First-principles data

At the r2SCAN shifted to the HSE06 gap level, LiCuZrS3 (P21/m) shows a computed absorption edge offset above Eg of 0.23 eV, a photon energy at which the direct absorption coefficient reaches 10 μm⁻¹ of 2.39 eV, an α_dir(589 nm) of 7.1 per μm and a limiting efficiency of a 0.5-micrometre-thick solar cell based on the direct absorption spectrum of 25.2 %.

According to r2SCAN meta-GGA, Li₂PbCdF₈ (lithium lead cadmium fluoride) (Cmmm) has an average Bader volume of Li of 3.2 Å3, an average Bader volume of Pb of 13.0 Å3, an average Bader volume of Cd of 14.6 Å3 and an average Bader volume of F of 15.1 Å3.

According to r2SCAN+rVV10, Ba3SrAs2N (Immm) has a cell volume per atom of 31.1 Å3/atom.

According to r2SCAN meta-GGA, LiGdSe2 (R-3m) has an energy separation to the next valence band of the same spin of 0.07 eV.

At the r2SCAN meta-GGA level, PbYCuSe₃ (lead yttrium copper selenide) (Cmcm) shows an average Bader volume of Pb of 24.9 Å3, an average Bader volume of Y of 14.9 Å3, an average Bader volume of Cu of 14.3 Å3 and an average Bader volume of Se of 30.6 Å3.

At the r2SCAN meta-GGA level, Zr2Co6B (Fm-3m) shows a first-neighbor distance r(Co–B) of 1.96 Å and a first-neighbor distance r(Zr–Co) of 2.66 Å.

According to r2SCAN meta-GGA, intermetallic YNi₃Ga₂ (P6/mmm) has a computed bandgap of 0.00 eV.

At the r2SCAN meta-GGA level, TiSnSe₂ (titanium tin selenide) (P6₃/mmc) shows a reflectivity for light of wavelength 450 nm of 34 %, a reflectivity for light of wavelength 550 nm of 52 %, a reflectivity for light of wavelength 633 nm of 50 % and a reflectivity for light of wavelength 650 nm of 49 %.

According to r2SCAN meta-GGA, the 99Ru Mössbauer spectrum of WRu3 (I4/mmm) has a mean IS (vs. metallic Ru) of 0.03 mm/s.

At the r2SCAN meta-GGA level, intermetallic Ca₂RhIn₆ (P-3m1) shows a first-neighbor distance r(Rh–In) of 2.71 Å and a first-neighbor distance r(Ca–In) of 3.34 Å.

At the r2SCAN meta-GGA level, CaMgRu2Ge2 (P4mm) shows a magnitude of CQ(Mg) of 4.55 MHz, a maximum magnesium nuclear quadrupole resonance (NQR) frequency of 1.37 MHz, a main component Vzz of the EFG tensor at Ru of 6.93 ×10²¹ V/m², an asymmetry parameter of the electric field gradient at Ru of 0.39, a magnitude of CQ(Ru) of 77.1 MHz and a maximum ruthenium nuclear quadrupole resonance (NQR) frequency of 22.5 MHz.

At the r2SCAN meta-GGA level, Fe₂Al₃Si (iron aluminum silicide) (Fd-3m) shows an average Bader volume of Fe of 20.1 Å3, an average Bader volume of Al of 7.6 Å3 and an average Bader volume of Si of 14.2 Å3.

According to r2SCAN meta-GGA, WNi15Al4 (P4/mmm) has a main component Vzz of the EFG tensor at W of 4.15 ×10²¹ V/m² and an asymmetry parameter of the electric field gradient at W of 0.00.

At the r2SCAN meta-GGA level, RbAlSe₂O₈ (P-3m1) shows a first-neighbor distance r(Se–O) of 1.61 Å, a first-neighbor distance r(Al–O) of 1.88 Å and a first-neighbor distance r(Rb–O) of 3.12 Å.

According to r2SCAN meta-GGA, Ca2AlSi2 (Immm) has an absorption cross section per particle volume (C_abs/V) for a small sphere immersed in water, 400 to 700 nm of 13 μm²/μm³ and an absorption cross section per particle volume (C_abs/V) for a small sphere immersed in water, 700 to 1350 nm of 6.0 μm²/μm³.

At the r2SCAN + SOC level, TlBeF₃ (thallium beryllium fluoride) (Pnma) shows an energy separation of the spin-split valence bands of 0.00 meV, a linear-in-k valence-band spin-splitting parameter of 0.00 eV Å, a SOC-induced conduction-band spin splitting of 0.00 meV and a linear spin-splitting coefficient of the conduction band of 0.00 eV Å.